When RbNaS (space group P4/nmm) is calculated with r2SCAN+rVV10, the isochoric specific heat at 298 K is 0.509 J/(g K).